zinc-blende GaSb (F-43m), Ta on Ga's site, with the pure elements as reservoirs; hybrid DFT (HSE06) (remark: an unsure finite-size correction; a hybrid suits this metal reservoir poorly; not checked against measurements); formation energy for EF in the middle of the band gap: 2.83 eV; lowest-formation-energy charge state at midgap: 0.00 e; formation energy E_f of the defect with charge 0 for a Fermi level at the top of the valence band: 2.83 eV
surface reaction OC(O)CFO_ads → CFC(O)O_ads + O_ads on single-crystal Cu(111); r2SCAN+rVV10//rev-vdW-DF2 (remark: the same calculation in rev-vdW-DF2 missed its lab check); forward activation barrier from the adsorbed reactant: 2.15 eV
hydroxylated monoclinic HfO2(-111), with 2.3 terminal OH and 2.3 bridging OH per nm², band of the O-H stretch of OH bonded to Hf (one mode per cell) at the reacting site after the step Mo(CO)6 → Mo(CO)5* + CO, 1.3 nm² cell; rev-vdW-DF2 (remark: the product may have lower forms); mean length of the bonds involved in the stretch: 0.972 angstrom
InGaZnO4 in the amorphous phase, Ga atom (with a share of the trapped electrons; neighbours O at 1.84, 1.88 and 1.96 Å; nearest metal Zn at 2.66 Å; 1.52 Å from the defect) at an O vacancy (charge 0; the missing O was bonded to 1 In, 1 Ga and 2 Zn; nearest metals Ga at 1.5 Å, Zn at 1.7 Å, In at 2.3 Å, Zn at 2.6 Å and Zn at 3.3 Å); LAK ΔSCF on r2SCAN geometries (remark: not checked against measurements; a learned potential made the glass); EB(Ga 2p) − ⟨EB(Ga 2p, defect-free film)⟩: -0.71 eV
polar orthorhombic zirconium dioxide, Ba_Zr defect, with the pure elements as reservoirs; rev-vdW-DF2 with HSE06 band edges (remark: not converged with the cell's size; not checked against measurements); formation energy for EF in the middle of the band gap: 5.15 eV; lowest-formation-energy charge state at midgap: -2 e
MgO (magnesia) (Fm-3m), in shear on (111) along [11-2], other stresses relaxed; DFT-PBEsol (remark: past the first instability in r2SCAN); τ_true(γ = 42%): 28.0 GPa; τ_true(γ = 45.5%): 27.7 GPa; τ_true(γ = 49%): 27.2 GPa
pseudomorphic Au on Ti(0001); DFT-PBEsol (remark: the same calculation in r2SCAN+rVV10 missed its lab check on wetting; the slab's magnetism may be an artefact); ΔEf (ML 1) per atom vs. unstrained bulk metal, negative for wetting: -0.89 eV; differential formation energy per atom of monolayer 2 (reference: unstrained bulk metal): -0.08 eV; differential formation energy per atom of monolayer 3 (reference: unstrained bulk metal): 0.09 eV; areal energy cost of depositing the first monolayer from the bulk metal (negative if favorable): -1.95 J m⁻²; Eb(1 ML) = (E_slab + N E_atom − EML/slab)/N: 4.62 eV; energy per film atom to move the first monolayer from on top of the substrate to just below its top layer: 0.62 eV
free-standing monolayer 2H-MoS2; r2SCAN+rVV10; calculated band gap: 1.77 eV
lone silver adatom on suspended monolayer graphene with a subnanometre one-ring pore (six C atoms removed) whose 6 edge atoms are each capped by one fluorine atom; rev-vdW-DF2 on r2SCAN+rVV10 geometries (remark: the same calculation in r2SCAN+rVV10 missed its lab check); binding energy at the most stable site, relative to the free atom (positive = bound): 0.14 eV; ΔETS for atom permeation, referenced to the gas-phase atom: 1.79 eV; energy of the most strongly bound site measured from the adatom state on the pristine sheet: 0.02 eV; relative energy of the pass-through transition state (zero: adatom on pristine sheet): 1.96 eV
amorphous Al2O3 film surface with an areal OH density of 7.2/nm², reaction O-[C3H9Si]* + AlMe2(OiPr) → O-AlMe(OiPr)* + [C3H9Si]Me (AlMe2(OiPr) = isopropoxodimethylaluminium) at a full inhibitor layer of (dimethylamino)trimethylsilane (bound by SiMe3(NMe2) + H* → SiC3H9* + C2H7N; 2.7 per nm²), 1.11 nm² cell, gas at 10 Pa; transition-state theory on ωB97M-V//r2SCAN+rVV10 (remark: not checked against measurements; one patch of a glass that a learned potential made; the slab has a lower form; with estimated vibrations); log10 of the net rate per site in s⁻¹ at 150 °C, ignoring competing reactions: -7.8; log10 of the net rate per site in s⁻¹ at 250 °C, ignoring competing reactions: -7.5; log10 of the net rate per site in s⁻¹ at 350 °C, ignoring competing reactions: -7.2
gaseous FeI2(CO)2, name: dicarbonyldiiodoiron; B2GP-PLYP-D3(BJ)//ωB97X-D3(BJ) (remark: not checked against measurements; a ground state's spin is unsure); vertical ionization potential: 8.51 eV; AIE (cation rearranges): 8.56 eV
amorphous In-Ga-Zn oxide (In:Ga:Zn = 5:1:6), In atom (bonded to 6 O and 1 H; to 6 O without the defect; 2.23 Å from the defect) at interstitial H (charge -1; as H on metal; nearest metals Zn at 1.9 Å, In at 2.0 Å, In at 2.2 Å, Zn at 3.2 Å and Ga at 3.3 Å); DFT (r2SCAN) (remark: such values missed their lab check, which had only other elements; a learned potential made the glass; usually not the lowest form at this charge); C_Q (e²qQ/h) of ¹¹⁵In: -303 MHz; η (EFG): 0.77
MoOCl4 adsorbed on α-cristobalite SiO2(101) with 2.4 OSiMe3 and 2.4 OH per nm², coverage 0.61 per nm², intact; r2SCAN+rVV10 (remark: one of several forms of this termination); d_min(Mo_ads···H_surf), nonbonded: 2.90 angstrom; largest Mo-Cl bond length change upon adsorption: 0.010 angstrom; largest Mo-O bond length change upon adsorption: 0.002 angstrom
the reaction AlH2(CH3)* → AlH2* + CH3* on Al/Ir-terminated IrAl(110); optB88-vdW//rev-vdW-DF2 (remark: the same calculation in rev-vdW-DF2 missed its lab check; a bond is so stretched that an adsorbate may be little more than its pieces; the barrier may be far too high, as the path may not begin at the reactant's lowest pose); forward activation barrier from the adsorbed reactant: 1.34 eV
one Zn atom on an unsupported 1H-MoS2 monolayer in which a single Mo is replaced with Re, at the transition state for passing through; r2SCAN+rVV10; absolute out-of-plane displacement from the sheet mid-plane: 0.96 angstrom; Bader partial charge of zinc: 0.71 e; Hirshfeld magnetic moment of Zn: 0.04 Bohr magnetons; net spin moment: 1 Bohr magnetons; d_min(Zn–S): 2.11 angstrom; d_min(Zn–Re): 2.44 angstrom
sixth intermediate in the aqueous cleavage of the Si-N bond of SiF2-NH in the ring SiF2NH(SiH2NH)2 (a cluster model of silicon nitride) by acid hydrolysis with H3O⁺, 3 further explicit waters, etchant at 1 mol/L, associative path; at this point: adduct; ωB97M-V/SMD//B3LYP-D4; Wiberg bond index of the Si–N bond to the leaving group: 0.45; partial charge on the central Si from IAO population analysis: 1.89 e; IAO charge q(N) of the leaving atom: -0.94 e
non-crystalline In-Ga oxide of metal composition In:Ga = 1:5, O vacancy holding one H (charge 0; as H on metal; the missing O was bonded to 3 Ga; nearest metals Ga at 1.7 Å, Ga at 1.9 Å, Ga at 2.2 Å, In at 3.1 Å and Ga at 3.4 Å); hybrid DFT (HSE06) (remark: not checked against measurements; a learned potential made the glass); energy relative to the average of the states with one more and one fewer electron (positive means this form is never stable): 0.88 eV
the aqueous cleavage of the Zr-O bond of Zr(OH)2F-OZr(OH)3 (a cluster model of ZrO2) by water, 3 further explicit waters, in pure water, hydrolysis; LC-ωPBE-D3(BJ)/SMD//B3LYP-D4 (remark: this method missed its lab check; the change with temperature is unreliable; the metal has fewer neighbors than in many solids, so may react far more easily than its film; the metal may hold too few waters; ωB97M-V's barriers on metals are below measured ones; forms with a further bridge, which can be much lower, were left out); log10 of the reaction rate per bond in 1/s from the Eyring equation for pure water at 80 °C: 4.6; log10 of the reaction rate per bond in 1/s from the Eyring equation for pure water at 160 °C: 5.9
tetragonal (P42/nmc) ZrO2 co-doped with Al on 6.25% and Gd on 6.25% of the cation sites, with compensating vacancies on 3.12% of the O sites, stress-free, one quasi-random Zr28Al2Gd2O62 cell; DFT-PBEsol (remark: not checked against measurements); shortest pseudocubic lattice parameter: 5.069 angstrom; intermediate pseudo-cubic cell parameter: 5.108 angstrom; longest edge of the pseudocubic cell: 5.119 angstrom
reaction IrF* → Ir* + F* on Ir(211) precovered with 5.5 F per nm², 1.09 nm² cell; rev-vdW-DF2 (remark: this method missed its lab check on clean surfaces' barriers; the barrier may be too high, as the path starts above the reactants' lowest state); forward activation barrier from the adsorbed reactant: 1.62 eV; TS energy shift, covered minus clean surface, gas-referenced: 1.59 eV
gas-phase dissociation F2⁻ (much stretched) → F⁻ + F, parent molecule: fluorine; ωB97M-V//ωB97X-D3(BJ) (remark: not checked against measurements); energy of dissociation at 0 K: 1.48 eV
amorphous oxide with a metal composition of In:Ga:Zn = 2:1:1, Zn atom (neighbours O at 1.91, 1.93 and 1.99 Å; H at 1.66 Å; nearest metal Zn at 2.74 Å; 1.66 Å from the defect) at an O vacancy holding one H (charge -1; as H on metal; the missing O was bonded to 2 In and 2 Zn; nearest metals Zn at 1.5 Å, Zn at 2.1 Å, In at 2.5 Å, In at 2.5 Å and In at 2.9 Å); HSE06 on r2SCAN geometries (remark: such values missed their lab check; a learned potential made the glass; it may ionize in a larger cell; metals trap two of the electrons, and in HSE06 such forms are almost never as stable as charge +1; includes a lasting rearrangement of the glass; the sign means little, as η is near 1); ⁶⁷Zn quadrupole coupling constant (C_Q): 6.7 MHz; η (EFG): 0.91
transition state for the gas-phase abstraction reaction GeCl2 + SiH3 → GeCl + SiH3Cl, doublet path; ωB97X-D3(BJ); length of the Ge-Cl bond being cleaved: 2.43 angstrom; Mayer bond order of the scissile germanium–chlorine bond: 0.55; forming Si–Cl bond length: 2.33 angstrom; Si–Cl Mayer bond order (forming bond): 0.65
the gas-phase dissociative ionization e⁻ + AsH2 → AsH⁺ + H + 2 e⁻; B2GP-PLYP-D3(BJ)//ωB97X-D3(BJ) (remark: not checked against measurements); minimum energy thermochemically required for the reaction at 0 K: 12.34 eV
AlH2F/Al3Ta(110) (Al-terminated); optB88-vdW//rev-vdW-DF2 (remark: the same calculation in rev-vdW-DF2 missed its lab check); adsorption energy E_ads (negative = bound): -2.00 eV; formation energy w.r.t. Al(s) + HF(g) + H2(g): -2.67 eV
free-standing (001) slab of monoclinic (P21/c) Hf0.5Zr0.5O2 with 6 cation layers, Hf and Zr in alternate planes, with 1 × (O replaced by 2 Cl) on each face per 27 Å² cell; r2SCAN on r2SCAN+rVV10 geometries (remark: not checked against measurements); surface energy σ (mean of both faces, relative to the crystal and free HCl and H2O at 0 K): 0.72 J m⁻²; total energy referenced to the monoclinic (P21/c) bulk crystal and isolated HCl and H2O at T = 0 K: 199.3 meV per cation; bulk energy difference ΔE, parent phase minus monoclinic (P21/c) phase: 0.3 meV per cation; total-energy change per oxygen atom of the bare film replaced by 2 Cl, with uptake of HCl and release of H2O (exothermic if negative): -1.578 eV; unsigned vacuum potential jump ΔV_vac between opposite faces: 0.41 eV
Mo (molybdenum) (Im-3m), freestanding 1.73-nm-thick (100)-oriented thin film, 11 atomic layers, 300 K, current along [001]; PBEsol + non-self-consistent spin-orbit coupling on rescaled r2SCAN geometries (remark: not checked against measurements); ballistic conductance divided by width (Gb/W): 19.5 G₀/nm; ballistic Landauer conductance per cross-sectional area G/A: 0.876 ×10¹⁵ S/m²; Sharvin conductance per unit area relative to the bulk value: 0.676; ratio of electrical conductivity to that of the bulk for a common constant relaxation time: 0.392
(110)-oriented 180° domain boundary in polar orthorhombic Hf0.5Zr0.5O2, space group Pca2_1, with the tetragonal pattern kept and the polar layers shifted by half a cell, cations ordered in planes that alternate along c; DFT (r2SCAN) (remark: not checked against measurements); σDW: 361.6 mJ/m²; barrier for the whole wall to move one step, with oxygen staying in its cation tetrahedron: 24.9 mJ/m²; cross-wall polarization change (O staying in its cation tetrahedron): 103.7 μC cm⁻²
single Re atom on a freestanding h-BN monolayer with a tetravacancy made by removing one boron atom and its three nearest neighbours; HSE06+rVV10 on r2SCAN+rVV10 geometries (remark: the same calculation in r2SCAN+rVV10 missed its lab check); energy of the most strongly bound site measured from the adatom state on the pristine sheet: -3.44 eV
4-formula-unit perovskite SrTiO3 cell containing 1 Ti in place of Sr and 1 vacant Sr site, lowest arrangement found, stress-free, space group P1, pseudocubic axes a ≤ b ≤ c, single domain at 0 K and fixed strain; DFT-PBEsol (remark: the same calculation in r2SCAN+rVV10 missed its lab check; omits the quantum motion that keeps real SrTiO3 non-polar); smallest principal component of the static permittivity tensor: 15.1; intermediate principal static dielectric constant: 27.7; ε_static (largest eigenvalue): 32.8
non-crystalline Ga-Zn oxide of metal composition Ga:Zn = 1:2, Ga atom (bonded to 4 O; 2.36 Å from the defect) at interstitial H (charge +1; as a hydroxyl; nearest metals Ga at 2.4 Å, Zn at 2.4 Å, Zn at 2.4 Å, Zn at 2.7 Å and Zn at 2.9 Å); DFT (r2SCAN) (remark: such values missed their lab check; a learned potential made the glass; includes a lasting rearrangement of the glass); NQCC C_Q for Ga-71: 12.6 MHz; η (EFG): 0.71
NiSi (nickel monosilicide) (Pnma), randomly distributed substitutional Ge on Si sites, 12.0 per 100 lattice sites, or 24% of the Si sites; DFT-PBEsol; volumetric mass density: 6.66 g/cc; ΔV/V0 vs. the defect-free crystal with equal site count (uncertainty ≥ 0.5 percentage points): 2.6 %